formula & symmetry & case & functional & remark & result \\
\hline
La$_5$Ag$_4$Cu & P4/mmm & - & PET-MAD-S 1.6 (machine-learned potential) & - & ΔH$_f$ -0.23 eV/atom \\
La$_5$SiTe$_4$ (110) surface & I4/m & 14.2 Å thick film & r2SCAN+SOC & doubtful: it includes the strain energy of another functional's geometry & surface energy 0.60 J m-2 \\
Sr$_2$Rh$_4$Sn$_3$Sb & C222 & aluminum substituting for tin (Al$_\text{Sn}$) (5-fold site), substituted fraction x = 1/9 & r2SCAN & - & length of lattice vector a 6.469 Å; cell parameter along the b axis 6.475 Å; lattice parameter c 10.46 Å; average distance from the dopant site to its 5 nearest neighbors 2.504 Å; per-atom volume change ΔV/V$_0$ -1.270 % \\
TiTaB$_3$ & Cmcm & - & MACE-MPA-0 (machine-learned potential) & without LO-TO splitting & highest-frequency Γ mode without LO–TO splitting 859 cm⁻¹ \\
PtAgCuAl3 & Pmm2 & neutral Al vacancy (site 1 of 3), 24-atom cell & r2SCAN+SOC & - & electronic density of states near the Fermi level (within about 0.4 eV) 0.374 states/eV per atom \\
Rh2CoAl & Fm-3m & - & r2SCAN & - & atomic volume 13.0 Å3/atom \\
SrBi2O4 & R-3m & - & HSE06+D3 & - & calculated smallest direct gap 3.850 eV; reciprocal of the direction-averaged inverse hole effective mass 1.109 m_e \\
SrCuO2 & Cmcm & - & HSE06 & - & electronic density of states near the Fermi level (within about 0.4 eV) 0.121 states/eV per atom \\